Within rMS-RPBEl, a (010)-oriented surface of Ti-Ta-Mo compound Ti2TaMo6 [C2/m] (19.8 Å thick layer) (remark: doubtful: it includes the strain energy of another functional's geometry) is found to have a γ_surf of 2.83 J m-2.

Within MACE-MPA-0 (machine-learned potential), a (101)-oriented surface of ordered Ta0.2Nb0.8Mn [P4/mmm] (8.9 Å thick layer) is found to have a γ_surf of 2.61 J m-2.

Within r²SCAN, the (110) surface of MgYCu2 [Fm-3m] (7.0 Å film) is found to have a γ_surf of 1.16 J m-2.

The (010) surface of Ti5Sb [Cmmm] (19.5 Å film) was studied in r²SCAN, where its γ_surf equals 2.25 J m-2.